Simulation summary

According to HSE06 hybrid DFT, half-Heusler LiMgSb has a calculated direct band gap of 2.51 eV and a calculated E_gap with SO coupling of 1.44 eV.
At the DFT (PBEsol) level, the (130) surface plane of SrIr4B4 (P4_2/n, no. 86) shows a surface energy per unit area of 1.67 J/m2.